Computed values

Compound  Symmetry  Case  Method  Remark  Result
elementary step Ni(CH₂CHCH₂)₂* → Ni(CH₂CHCH₂)(CH₂CHCH)* + H* on NiSi₂(111) (Si termination) with CH₂CHCH₂ pre-adsorbed at 5.2 per nm²  -  1.15 nm² cell  harmonic transition-state theory on optB88-vdW//rev-vdW-DF2  the same calculation in rev-vdW-DF2 missed its lab check on clean surfaces' barriers; the surface itself rearranges; it may split as it lands; the layer has a lower arrangement that the search missed; the layer rearranges into a higher form than its reference, and a lower one may exist; the search may have missed a lower arrangement of the layer; may be too fast, as any rise to the separated fragments isn't counted  log10(k_f/s⁻¹) at 200 °C -8.7; log10(k_f/s⁻¹) at 300 °C -5.4; log10(k_f/s⁻¹) at 400 °C -3.1
amorphous InGaZnO₄  -  O atom (bonded to 2 Ga and 1 Zn; 3.26 Å from the defect) at an O vacancy holding one H (charge -1; as H on metal; the missing O was bonded to 1 Ga and 3 Zn; nearest metals Zn at 1.6 Å, Zn at 1.8 Å, Ga at 1.9 Å, Zn at 2.0 Å and In at 3.4 Å)  HSE06 on r2SCAN geometries  such values missed their lab check; a learned potential made the glass; metals trap two of the electrons, and in HSE06 such forms are almost never as stable as charge +1  ¹⁷O quadrupole coupling C_Q (eQV_zz/h) 4.54 MHz
α-Al2O3  R-3c  C on O's site next to interstitial Cu, charge -1, atom: Al with 5 O at 1.84 to 2.30 Å and 1 C at 1.86 Å, 1.9 Å from the defect  PBEsol ΔSCF on r2SCAN geometries  such values missed their lab check, which had only other elements  Al 2p core-level shift relative to the perfect crystal -1.61 eV
clean Si(111)-2×2 with adatoms  -  gain peak (mostly the scissor of BH2 bonded to Si) in the infrared difference spectrum (after less before, reacting groups only, field normal to the surface, 20 cm-1 line width) of the step BH3(g) → BH2* + H* (at an adatom and the nearest rest atom (bare Si and bare Si)), 1.5 nm² cell  r2SCAN+rVV10  not checked against measurements; the product may have lower forms  infrared intensity per cell of a single line as high as the gain peak 5.3 km/mol
a-InGaZnO (In:Ga:Zn = 4:1:1)  -  O atom (bonded to 1 In and 2 Ga; 2.74 Å from the defect) at interstitial H (charge +1; as a hydroxyl; nearest metals Ga at 2.6 Å, In at 2.6 Å, In at 2.8 Å, In at 3.0 Å and In at 3.3 Å)  LAK on r2SCAN geometries  such values missed their lab check; a learned potential made the glass; the structure isn't a minimum in HSE06; includes a lasting rearrangement of the glass  ¹⁷O quadrupole coupling C_Q (eQV_zz/h) 6.41 MHz
amorphous In-Ga-Zn oxide (In:Ga:Zn = 1:2:1)  -  O atom (bonded to 2 In, 1 Ga and 1 Zn at 1.86 to 2.35 Å), defect-free, quenched sample 6  LAK on r2SCAN geometries  such values missed their lab check; a learned potential made the glass  ¹⁷O quadrupole coupling C_Q (eQV_zz/h) -3.37 MHz
short-circuited Mo(110)/Pca2_1-HfO₂(001)/Mo(110) heterostructure  -  8 cation planes thick, bcc Mo strained to fit the film, abrupt single-domain model, polarization counted from cubic fluorite, with 1/2 O added and 1/2 H added for each outermost cation at its top interface, polarized away from the top interface  TASK on r2SCAN+rVV10 geometries  not checked against measurements  internal electric field along the film normal (positive along the polarization) 2.2 MV/cm
ordered In₀.₅Al₀.₅P  P-4m2, tetragonal  W at the Al position  HSE  a charge may not be stable  most positive thermodynamically stable charge state 2 e
a-SiO₂ with OH coverage of 4.1 nm⁻²  -  C atom (in a molecule with no bond to the surface; bonded to 3 H and N) of intact adsorbed MeNH2, coverage 0.69 per nm²  r2SCAN on r2SCAN+rVV10 geometries  one small patch, and a learned potential made the glass; the surface is metastable, as it has a lower form  Q_Bader of C (ground state) 0.32 e; q_Bader(C) with the core hole (hole charge included) -0.76 e; core-hole-induced increase in the adsorbate's Bader electron count (overestimates CT) 0.08
a (001) superlattice of perovskite SrTiO3 and SrZrO3  -  1 and 3 cation planes in turn, stress-free, space group Pc  DFT-LDA  not checked against measurements  calculated band gap 2.89 eV
amorphous In-Ga-Zn oxide (In:Ga:Zn = 1:4:1)  -  O atom (bonded to 3 Ga; 3.69 Å from the defect) at an O vacancy holding two H (charge 0; as two H on metals; the missing O was bonded to 1 In, 1 Ga and 1 Zn; nearest metals Zn at 2.1 Å, Ga at 2.2 Å, In at 2.6 Å, Ga at 2.8 Å and Zn at 3.1 Å)  HSE06 on r2SCAN geometries  such values missed their lab check; a learned potential made the glass  ¹⁷O quadrupole coupling C_Q (eQV_zz/h) 4.22 MHz
isolated Ir adatom on an (210)-oriented fcc Ir surface  -  in a larger cell of 180 sites, ideal cut  RPBE  the same calculation in r2SCAN missed its lab check; this ideal face wouldn't be stable in equilibrium  diffusion barrier E_m along [001] 1.30 eV; E_m (⊥ [001]) 1.55 eV